YScN2 (P3m1) by DFT-PBEsol => energy of formation -1.94 eV/atom
Ta2NbC3 (P-62c) by DFT-PBE (remark: doubtful: it includes the strain energy of another functional's geometry) => energy of formation -0.12 eV/atom
yttrium iron nickel oxide YFe3Ni4O12 (Im-3, #204) by PBE+U => energy of formation -1.51 eV/atom
Li5InN2Te (P4/mmm, #123) by DFT (LDA) => energy of formation -0.54 eV/atom
tungsten molybdenum rhenium sulfide WMo2ReS8 (Imm2, #44) by PET-OMAD-S (machine-learned potential) (remark: doubtful: it includes the strain energy of another functional's geometry) => energy of formation -0.82 eV/atom
ordered Sc0.25Al0.75N (P3m1, #156) by DFT-r2SCAN (remark: doubtful: it includes the strain energy of another functional's geometry) => energy of formation -1.60 eV/atom
lithium calcium titanium hydride LiCaTiH6 (F-43m, #216) by PET-OMat-S (machine-learned potential) => energy of formation -0.20 eV/atom
HfSi3C2Ge2 (P3m1, #156) by DFT-PBEsol => energy of formation 0.06 eV/atom
HgCd5Se2Te4 (P3m1, #156) by PET-OMat-S (machine-learned potential) => energy of formation -0.44 eV/atom
cesium hafnium fluoride Cs2HfF6 (P-3m1, #164) by revTPSS (remark: doubtful: it includes the strain energy of another functional's geometry) => energy of formation -3.44 eV/atom
Ta2CN (Pmmm, #47), ordered variant in Pmmm by PET-OMAD-S (machine-learned potential) => energy of formation -0.91 eV/atom
lithium vanadium iron oxide LiV4Fe3O12 (R-3, #148) by PBE+U => energy of formation -2.12 eV/atom